DFT results

compound & method & remark & F_Si defect formation energy with chemical potentials fixed by gas-phase HF minus ½ H$_2$ for F and the elemental solid for Si [eV] \\
\hline
F in place of one Si atom 4.4 Å below the Si-terminated tetragonal MoSi2(112) surface & r2SCAN+rVV10 on rescaled rev-vdW-DF2 geometries & the same calculation in rev-vdW-DF2 missed its lab check on pure metals & 3.47 \\